DFT results

Crystal, Symmetry, Method, Result
Lu₂MgS₄, #122, PBEsol, calculated density 6.430 g/cc; mean nearest-neighbour distance 2.582 angstrom; unit cell dimension a 7.954 angstrom; cell parameter along the c axis 8.203 angstrom; minimum distance from Mg to any other atom 2.565 angstrom
Sn2SiC, R3m, LDA, calculated density 5.607 g/cc; mean nearest-neighbour distance 2.134 angstrom; unit cell dimension a 3.837 angstrom; cell parameter along the c axis 19.34 angstrom; d_avg (Sn site to first-shell neighbours) 2.456 angstrom